Calculated properties

an undercoordinated As atom with a dangling bond and back bonds to two Ga and one In near the interface between Al2O3 and (110) In0.5Ga0.5As (in In0.5Ga0.5As, 1.0 Å from interface 2 (lower (110) face of In0.5Ga0.5As, against Al2O3)) was studied in hybrid DFT (HSE06) (remark: one site in one model), where its net spin moment of the cell at charge -1 equals 0.00 Bohr magnetons, its nearest-neighbor distance of the As atom, to Ga, charge state -1 equals 2.411 angstrom and its atomic charge of As in the intrinsic atomic orbital basis, charge state -1 equals -0.26 e.